According to LDA (VWN), HgPb3F8 (Pm-3m, No. 221) (remark: doubtful: it includes the strain energy of another functional's geometry) has an energy of mixing ΔE_mix (reference states: PbF2 and HgF2, both in space group Fm-3m) of -3.171 meV per atom.